Calculated properties

Mg on Si's site in HfSiO4 (I41/amd) was studied in DD-RSH-CAM, where its nearest-neighbour distance d_NN of Mg (neighbour: O), charge +2 equals 1.84 angstrom, its magnitude of the Mg displacement from its lattice site for defect charge +2 equals 1.67 angstrom, its nearest-neighbour distance d_NN of Mg (neighbour: O), charge +1 equals 1.81 angstrom, its magnitude of the Mg displacement from its lattice site for defect charge +1 equals 1.57 angstrom, its nearest-neighbour distance d_NN of Mg (neighbour: O), charge -1 equals 1.81 angstrom and its magnitude of the Mg displacement from its lattice site for defect charge -1 equals 0.20 angstrom.